Simulation summary

Pb3 S1 Si1 (P3m1) (at 2 GPa) was studied in PBE+SOC, where its cell volume per atom equals 28.0 Å³ per atom.